{"compound": "SnPt2SeS2", "space_group": "C2/m", "method": "HSE06", "remark": "doubtful", "calculated minimum direct energy gap [eV]": 0.761}
{"compound": "HgAlInS₂Te₂", "space_group": "C2, No. 5", "method": "GLLB-SC", "calculated minimum direct energy gap [eV]": 1.577}
{"compound": "In2GaBNP3", "space_group": "P1", "system": "+2% biaxial strain in the (010) plane", "method": "evGW@r²SCAN", "calculated minimum direct energy gap [eV]": 0.671}
{"compound": "TiSiC2", "space_group": "R3m", "method": "HSE06", "calculated minimum direct energy gap [eV]": 2.238}